Simulation summary

Y<sub>4</sub>HfN<sub>4</sub> (space group No. 166), neutral vacancy on the N sublattice (VN) / DFT-r2SCAN / net moment change per monovacancy (ΔM<sub>vac</sub>): 0.00 μ_B
ordered ZnSe<sub>0.5</sub>S<sub>0.5</sub> (space group No. 115), neutral vacancy on the Se sublattice (VSe) / DFT-HSE06 / net moment change per monovacancy (ΔM<sub>vac</sub>): 0.00 μ_B
GaZr<sub>7</sub>N<sub>8</sub> (space group No. 225), neutral vacancy on the N sublattice (VN) / DFT-r2SCAN / net moment change per monovacancy (ΔM<sub>vac</sub>): 0.00 μ_B
V2AlN (space group P63/mmc), neutral Al vacancy / DFT-r2SCAN / net moment change per monovacancy (ΔM<sub>vac</sub>): 0.02 μ_B
ordered Ba<sub>0.5</sub>Sr<sub>0.5</sub>V<sub>2</sub>N<sub>4</sub> (space group No. 162), neutral vacancy on the N sublattice (v<sub>N</sub>) / DFT-r2SCAN / net moment change per monovacancy (ΔM<sub>vac</sub>): 0.93 μ_B
Cu<sub>3</sub>PSe<sub>2</sub>S<sub>2</sub> (space group No. 31), neutral vacancy on the Cu sublattice (VCu) / DFT-r2SCAN / net moment change per monovacancy (ΔM<sub>vac</sub>): 0.00 μ_B
Pb3Si2O7 (space group R-3c), neutral O vacancy / DFT-r2SCAN / net moment change per monovacancy (ΔM<sub>vac</sub>): 0.00 μ_B
Ca3AuSn3 (space group Imm2), neutral Sn vacancy / DFT-r2SCAN / net moment change per monovacancy (ΔM<sub>vac</sub>): 0.00 μ_B
Li2CdTiO4 (space group I-42m), neutral O vacancy / DFT-r2SCAN / net moment change per monovacancy (ΔM<sub>vac</sub>): 0.00 μ_B
scheelite-type YAsO<sub>4</sub> (space group No. 88), neutral vacancy on the O sublattice (VO) / DFT-HSE06 / net moment change per monovacancy (ΔM<sub>vac</sub>): 0.00 μ_B
Zr4CuN2 (space group Cmcm), neutral N vacancy / DFT-r2SCAN / net moment change per monovacancy (ΔM<sub>vac</sub>): 0.00 μ_B
ordered Mg<sub>0.5</sub>Hg<sub>0.5</sub>Te (space group No. 160), neutral vacancy on the Te sublattice (VTe) / r2SCAN+rVV10 / net moment change per monovacancy (ΔM<sub>vac</sub>): 0.00 μ_B
CuCdAlTe3 (space group Cm), neutral Cd vacancy / r2SCAN+rVV10 / net moment change per monovacancy (ΔM<sub>vac</sub>): 0.00 μ_B
CaPd<sub>3</sub>Ge<sub>2</sub> (space group No. 12), neutral vacancy on the Ca sublattice (VCa) / DFT-r2SCAN / net moment change per monovacancy (ΔM<sub>vac</sub>): 0.00 μ_B
rutile HfO2 (space group P42/mnm), neutral O vacancy / DFT-r2SCAN / net moment change per monovacancy (ΔM<sub>vac</sub>): 0.00 μ_B
Dy<sub>2</sub>Au<sub>3</sub>Ga<sub>5</sub> (space group No. 72), neutral vacancy on the Ga sublattice (VGa) / DFT-r2SCAN (remark: 4f moments left out) / net moment change per monovacancy (ΔM<sub>vac</sub>): 0.00 μ_B
Ti<sub>4</sub>Ga<sub>2</sub>AlGe<sub>5</sub> (space group No. 119), neutral vacancy on the Ti sublattice (VTi) / DFT-r2SCAN / net moment change per monovacancy (ΔM<sub>vac</sub>): 0.00 μ_B
MnIrSi (space group No. 62), neutral vacancy on the Ir sublattice (VIr) / DFT-r2SCAN / net moment change per monovacancy (ΔM<sub>vac</sub>): 1.07 μ_B
HfTi<sub>2</sub>N<sub>2</sub> (space group No. 71), neutral vacancy on the N sublattice (VN) / DFT-r2SCAN / net moment change per monovacancy (ΔM<sub>vac</sub>): 0.00 μ_B
Ag<sub>2</sub>BeSnSeS<sub>3</sub> (space group No. 8), neutral vacancy on the Se sublattice (VSe) / r2SCAN+rVV10 / net moment change per monovacancy (ΔM<sub>vac</sub>): 0.00 μ_B
Na2MgHfO4 (space group P2/m), neutral O vacancy / DFT-r2SCAN / net moment change per monovacancy (ΔM<sub>vac</sub>): 0.00 μ_B
Sc<sub>2</sub>GaGe (space group No. 38), neutral vacancy on the Ga sublattice (VGa) / DFT-r2SCAN / net moment change per monovacancy (ΔM<sub>vac</sub>): 1.23 μ_B
Ag<sub>2</sub>AuBr<sub>6</sub> (space group No. 14), neutral vacancy on the Br sublattice (VBr) / r2SCAN+rVV10 / net moment change per monovacancy (ΔM<sub>vac</sub>): 0.00 μ_B
MgIr<sub>2</sub>Si (space group No. 123), neutral vacancy on the Mg sublattice (VMg) / DFT-r2SCAN / net moment change per monovacancy (ΔM<sub>vac</sub>): 0.00 μ_B